Simulation summary

Q: What does r2SCAN+rVV10//rev-vdW-DF2 give for AlH3(N(CH3)3) adsorbed on Rh(111) precovered with 9.9 F per nm² (1.01 nm² cell) (remark: the same calculation in rev-vdW-DF2 missed its lab check on clean surfaces; an adsorbed state may be short-lived; it may split as it lands; the slab's lower magnetic state isn't used)?
A: The binding energy to the surface (negative if bound) is -4.29 eV and the change in adsorption energy relative to the clean surface (positive = weaker binding) is 0.36 eV.